## CuPr2Si2(10-1) surface in C2/m
r²SCAN results
electron work function: 3.00 eV

## Ga3ZnMg2 in Cmcm
Meep, on r2SCAN results
WGP extinction ratio at 248 nm: 17.7 dB
transmittance of the wire-grid polariser at a wavelength of 248 nm: 60 %

## Sb2AsSe2 in C2/m
G0W0 with spin-orbit coupling results
calculated band gap Eg: 0.36 eV

## PdPt4Sb2 in P4/mmm
r2SCAN+rVV10 results
enthalpy of formation: -0.27 eV atom⁻¹

## ordered Mg0.25Hg0.75S in I-42m, temperature: 300
Boltzmann equation in r2SCAN+rVV10 results
orientation-averaged phonon thermal conductivity at 300 K from r²SCAN Boltzmann transport calculations: 0.43 W/m·K
lattice contribution to the thermal conductivity along the least conducting axis at 300 K, calculated by solving the BTE with the r²SCAN functional: 0.37 W/m·K
lattice thermal conductivity anisotropy ratio κ_max/κ_min at 300 K (BTE, r2SCAN): 1.26
mean phonon Γ/ω at 300 K (r2SCAN BTE): 7.84 %
r2SCAN BTE coherent share of κ_lat at 300 K: 38.29 %

## GaCdAgTe3 in C222
r²SCAN results
magnetic moment: 0.00 μB per atom

## rhombohedral lanthanum tungsten nitride
r²SCAN results
r2SCAN-BTE phonon thermal conductivity at 300 K, maximised over all directions: 7.83 W/m·K

## monazite-type strontium selenate
r2SCAN+rVV10 results
magnetic moment: 0.00 μB per atom